DFT results

crystal, symmetry, theory, absolute value of eQV_zz/h at the gold nucleus [MHz], highest-frequency Au NQR line [MHz]
BiAuOTe, P4/nmm, r²SCAN, 26.5, 13.3